With r²SCAN, we obtain for La5Ni11 (R3m) a decomposition energy ΔEd (compound minus competing phases) of 29 meV atom⁻¹ and a DOS at the Fermi level of 0.60 per eV per atom.

With HSE06, we obtain for Cs2SrNi4Ge4 (I4/mmm) a calculated VBM–CBM gap of 0.00 eV.

With r²SCAN, we obtain for Dy3Ni6Al2 (Im-3m) a D_calc of 8.57 g/cm³, a decomposition energy ΔEd (compound minus competing phases) of -20 meV atom⁻¹ and a DOS at the Fermi level of 0.56 per eV per atom.

With r2SCAN+rVV10, we obtain for 2H-niobium disulphide a compression modulus of 51 GPa. Measurements on NbS2 (phase not stated) find a bulk modulus of 57 GPa.

With r²SCAN, we obtain for the InSnTe3(0001) surface (R3m) an E_surf of 0.04 J/m2.

Calculations on Sr3Bi4O9 (P2_1/m) with r2SCAN+rVV10 yield a compression modulus of 58 GPa.

Calculations on MnFe2NiAl4 (R-3m) with r²SCAN yield an average volume per atom of 12.5 Å3/atom.

Calculations on the Ti2ReBe(103) surface (P4/mmm) with r²SCAN yield an E_surf of 2.67 J/m2.